| crystal | case | theory | remark | ¹⁷O quadrupolar coupling constant C_Q [MHz] |
|---|---|---|---|---|
| amorphous Ga-Zn-O with Ga:Zn = 2:1 | O atom (bonded to 3 Ga; 3.69 Å from the defect) (the higher in coupling of 2 such) at interstitial H (charge +1; as a hydroxyl; nearest metals Zn at 2.3 Å, Ga at 2.4 Å, Zn at 2.5 Å, Ga at 2.7 Å and Ga at 3.2 Å) | HSE06 on r2SCAN geometries | such values missed their lab check; a learned potential made the glass; includes a lasting rearrangement of the glass | 5.85 |
| amorphous In-Zn-O with In:Zn = 1:2 | O atom (bonded to 2 In and 2 Zn at 1.93 to 2.23 Å) (the lower in coupling of 2 such), quenched structure 7, no defects | LAK on r2SCAN geometries | such values missed their lab check; a learned potential made the glass | -2.70 |